First-principles data

* (110)-oriented CsCl-type MgPd surface, top layer MgPd, then MgPd: r2SCAN surface formation energy 1.19 J m⁻²
* AlP₁₋ₓNₓ (x = 0.077) [F-43m], random alloy: HSE06 theoretical band gap in the presence of spin-orbit coupling 2.13 eV, theoretical bowing parameter b of the energy gap 4.43 eV